Simulation summary

## methylated amorphous SiO2 (a model of SiOCH), with 2.8 Si-CH3 and 1.4 OH per nm², reaction O-H* + Ru(tmm)(CO)3 → O-Ru(CO)3(tmm·H)* (Ru(tmm)(CO)3 = tricarbonyl(trimethylenemethane)ruthenium) at a full inhibitor layer of pivalic acid (bound by tBuCOOH + OH* → C5H9O2* + H2O; 0.7 per nm²), 1.45 nm² cell
HSE06-D3(BJ)//r²SCAN+rVV10 results
remark: not checked against measurements; one patch of a glass that a learned potential made; the slab may have a lower form
transition-state energy relative to the separated reactants: 0.95 eV
surface reaction barrier starting from the adsorbed state: 1.58 eV
inhibitor-induced shift in transition-state energy (inhibited minus uninhibited surface, each at its best site): 0.51 eV
E(adsorbed products) − E(separated reactants): -0.09 eV

## bare Ru(0001), reaction HfCp(NMe2)3 → Hf(C5H5)(NMe2)2* + NMe2* (HfCp(NMe2)3 = (cyclopentadienyl)tris(dimethylamido)hafnium) at a full inhibitor layer of butylphosphonic acid (bound by BuPO3H2 → PC4H10O3* + ½ H2; 5.7 per nm²), less one molecule per cell,, 1.57 nm² cell
rev-vdW-DF2//r²SCAN+rVV10 results
remark: not checked against measurements; a surface atom is drawn up, over an unknown barrier; from a constrained structure, not a true saddle; its electronic state is in doubt; the reference layer relaxed to a lower form
transition-state energy relative to the separated reactants: 7.46 eV
surface reaction barrier starting from the adsorbed state: 8.02 eV
inhibitor-induced shift in transition-state energy (inhibited minus uninhibited surface, each at its best site): 9.23 eV

## bare W(110), reaction MoO2Cl2 → MoO2Cl* + Cl* at a full inhibitor layer of butylphosphonic acid (bound by BuPO3H2 → PC4H10O3* + ½ H2; 5.4 per nm²), less one molecule per cell,, 1.48 nm² cell
optB88-vdW//r²SCAN+rVV10 results
remark: not checked against measurements; the inhibitors move aside, over an unknown barrier; the reference layer relaxed to a lower form; the top may be a constrained point on the way into the layer
transition-state energy relative to the separated reactants: -0.54 eV

## amorphous Si3N4 with 4.3 NH2 and 4.3 NH per nm², reaction N-H* + Hf(NO3)4 → N-Hf(NO3)3* + HNO3 at a full inhibitor layer of acetylacetone (enol) (bound by Hacac + NH2* → C5H7O2* + NH3; 3.4 per nm²), less one molecule per cell,, 1.16 nm² cell
optB88-vdW//r²SCAN+rVV10 results
remark: not checked against measurements; from a constrained structure, not a true saddle; its edge-sharing tetrahedra may be unusually reactive; one patch of a glass that a learned potential made; the slab has a lower form; the true top may be higher
transition-state energy relative to the separated reactants: 0.90 eV
surface reaction barrier starting from the adsorbed state: 2.73 eV
inhibitor-induced shift in transition-state energy (inhibited minus uninhibited surface, each at its best site): 1.72 eV

## a-HfO$_2$ with an OH site density of 6.7 sites/nm², reaction Hf(NMe2)4 → HfC8H24N4(H)* (in which the surface's O-H bond parts, with what it took from the surface in brackets; Hf(NMe2)4 = tetrakis(dimethylamido)hafnium) at a full inhibitor layer of (diethylamino)trimethylsilane (bound by SiMe3(NEt2) + H* → SiC3H9* + C4H11N; 2.5 per nm²), less one molecule per cell,, 1.19 nm² periodic slab model
rev-vdW-DF2//r²SCAN+rVV10 results
remark: not checked against measurements; one patch of a glass that a learned potential made
transition-state energy relative to the separated reactants: -0.51 eV
surface reaction barrier starting from the adsorbed state: 0.39 eV
inhibitor-induced shift in transition-state energy (inhibited minus uninhibited surface, each at its best site): 1.36 eV